(110) Pt₅Au surface [P4/mmm, #123], 5.9 Å thick film
functional: HISS
remark: doubtful
density of states within about 0.2 eV of the Fermi level: 0.712 states/eV per atom

coesite (SiO₂) [C2/c, #15]
functional: r2SCAN-L
calculated widest gap near the Fermi level: 6.099 eV
calculated gap between filled and empty levels: 6.099 eV
observed: SiO2 (phase not stated): band gap 9.0 eV (300 K)

Pd₄Si [Fdd2, #43], substitutional Ge impurity at the Si site, dopant: Ge, 25%
functional: hybrid DFT (HSE06)
density of states within about 0.4 eV of the Fermi level: 0.311 states/eV per atom

γ-Ti₃O₅, substitutional W impurity at the Ti site (site 1 of 2), dopant: W, 4.17%
functional: TM
density of states within about 0.4 eV of the Fermi level: 0.634 states/eV per atom

B2 CoAl [Pm-3m], Pb substituting for Al, 1 in 16
functional: r2SCAN+SOC
density of states within about 0.4 eV of the Fermi level: 0.555 states/eV per atom

V3Mo2 [R-3m], (11-20) surface, 4.2 Å film
functional: hybrid DFT (HSE06)
density of states within about 0.2 eV of the Fermi level: 1.144 states/eV per atom

(010) BaPtZn₃ surface [Cmc2₁, #36], 18.0 Å thick film
functional: N12
remark: doubtful: it includes the strain energy of another functional's geometry
surface energy: 0.5 J/m2

GeSbTe [Pnna], sheet, 1 layer
functional: TASK
electron affinity: 3.3 eV

Sn2PtS2Se4 [P3m1], neutral Se vacancy (site 4 of 4), 36-atom cell
functional: hybrid DFT (HSE06)
calculated widest gap near the Fermi level: 0.592 eV
calculated gap between filled and empty levels: 0.592 eV

YFeC [P4₂/mmc, #131], substitutional Lu impurity at the Y site, 1 of 8 replaced
functional: r2SCAN+rVV10
substitution energy: 0.0 eV

VSe₅ [Cmcm, #63]
functional: r2SCAN+rVV10
remark: doubtful: the k-mesh, or the interpolation on it, may be too coarse
density of states within about 0.4 eV of the Fermi level: 0.156 states/eV per atom

(110) Zr₃Ga₇ surface [C2/m, #12], 7.7 Å thick film
functional: DFT-PBEsol
surface energy: 1.5 J/m2

Ti₂Ru₄Ni₂AlSi₃ [I4mm, #107]
functional: PET-OMat-S (machine-learned potential)
elastic Debye temperature: 478.6 K

MgZn₂Te₃ [I4̄m2, #119]
functional: DFT-PBEsol
volume: 30 Å³/atom

YbNi₂B₂C [I4/mmm, #139], substitutional Fe impurity at the Ni site, dopant: Fe, 25%
functional: r2SCAN+SOC
remark: doubtful: the average over energy may be far from the value at the Fermi level itself, and can even change the other way
density of states within about 0.4 eV of the Fermi level: 1.608 states/eV per atom

Mo2PtC [P-3m1], S substituting for C, 1 in 9
functional: r2SCAN+SOC
remark: doubtful: it includes the strain energy of another functional's geometry
substitution energy: 2.0 eV

Mg4SnSe3Te2 [Cm]
functional: HSE03
onset of strong absorption (10 per μm): 2.187 eV
reflectance at 589 nm: 35.64 %
refractive index at 589 nm: 3.940
extinction coefficient at 589 nm: 0.289
refractive index at 193 nm: 1.948
extinction coefficient at 193 nm: 2.170

Ba₂TlNbO₆ [R3̄, #148], neutral H interstitial, 30-atom supercell, referenced to the pure elements
functional: hybrid DFT (HSE06)
remark: doubtful: it includes the strain energy of another functional's geometry
formation energy: 1.0 eV

Nb₆RuAu [Pm3̄, #200], substitutional Ag impurity at the Au site, 1 of 4 replaced
functional: DFT-PBEsol
substitution energy: 1.2 eV

(112̄0) LiSnBr₃ surface [R3c, #161], 10.8 Å thick film
functional: HISS
calculated band gap: 3.6 eV

Ge₃SeTe₂ [P3m1, #156]
functional: DFT-PBEsol
calculated band gap: 0.4 eV

Ba₂Cu₃O₅ [Cmmm, #65]
functional: MACE-MPA-0 (machine-learned potential)
shear modulus (Hill average): 46.08 GPa
Young's modulus (Hill average): 118.1 GPa
Poisson's ratio (Hill average): 0.281
longitudinal speed of sound in a polycrystal: 5.097 km/s
transverse speed of sound in a polycrystal: 2.812 km/s
elastic Debye temperature: 373.9 K

MgScTiS₄ [Imma, #74]
functional: DFT (r2SCAN)
density of states within about 0.4 eV of the Fermi level: 0.251 states/eV per atom
spin polarisation near the Fermi level: 93.71 %
largest spin moment on one atom: 0.840 μB

La₅Si₃O [Fmmm, #69], substitutional Ga impurity at the Si site (9-fold site), 1 of 12 replaced
functional: DFT-PBEsol
substitution energy: 0.5 eV